First-principles data

compound & space group & case & functional & remark & calculated direct gap Eg,dir [eV] \\
\hline
WMoSe2Te2 & P-6m2 & (0001) in-plane biaxial strain of +1.5%, no out-of-plane cell relaxation & B3PW91 & doubtful: the step to a band edge, which was taken from another method's bands, may not hold here & 0.977 \\
SnCdGe2N4 & Cm & - & HSE06@PBE & - & 1.675 \\